{"formula": "ordered Zn₀.₅Cd₀.₅N₆", "sg": "#1", "xc": "LAK", "remark": "doubtful: it includes the strain energy of another functional's geometry", "mixing energy relative to ZnN₆ and CdN₆ in the C2 structure [meV/atom]": 11.52}